Calculated properties

formula	space group	functional	formation energy from the elements [eV per atom]	expt.
EuY3Se4	Pmmm	r²SCAN	-2.08	-
PtGe13Si17P	P1	r²SCAN	0.00	-
Au3MgSc2	#164	r²SCAN	-0.81	-
Zn22Ni3	#12	r²SCAN	-0.13	-
In2GaF6	C2/m	r²SCAN	-2.53	-
Zn3Sc2La3	#71	r²SCAN	-0.23	-
Ga2Ag6Ba	#123	r²SCAN	-0.16	-
AlGeBr5	#9	r2SCAN+rVV10	-0.91	-
C8H16N4O5	#4	r2SCAN+rVV10	-0.49	-
AlAu2Cu3	#65	r²SCAN	-0.13	-
In2TeO6	#58	r²SCAN	-1.54	-
NiPbBaF6	#143	r2SCAN+U	-3.03	-
CaIr4B4	P42/nmc	r²SCAN	-0.46	-
Mn2Ta4N	#227	r²SCAN	-0.50	-
Zn2Ni4Sc3	#12	r²SCAN	-0.41	-
ZrFeP	P4/nmm	r²SCAN	-1.03	-
MnZr5	#123	r²SCAN	0.03	-
Nb2CuBa3O9	#12	r²SCAN	-2.87	-
rutile FeF2	P42/mnm	r2SCAN+U	-2.54	formation enthalpy = -686 kJ/mol
Ga2CoZr2	#12	r²SCAN	-0.55	-
TiSc3Na3S8	#166	r²SCAN	-1.90	-
SnCu2La5	#140	r²SCAN	-0.34	-
C11H9N3	#2	r2SCAN+rVV10	0.09	-
Fe2EuP2	#139	r²SCAN	-0.82	-
FePd6Cu	P4/mmm	r²SCAN	-0.11	-
FeMg2Ge2	#12	r²SCAN	-0.11	-
Cr(OH)3	R-3	r2SCAN+U	-1.58	Cr(OH)3 (phase not stated): formation enthalpy = -1064 kJ/mol, or -1.5754 eV/atom (298 K)
CsZn2InCl6	C2/c	r2SCAN+rVV10	-1.53	-
ordered TiMnFeGa0.5Al0.5	#115	r²SCAN	-0.29	-
K3Ca2PuO6	C2/m	r²SCAN	-2.67	-
Ag2Ca6N	#14	r²SCAN	-0.45	-
NiFe2	#164	r²SCAN	0.00	-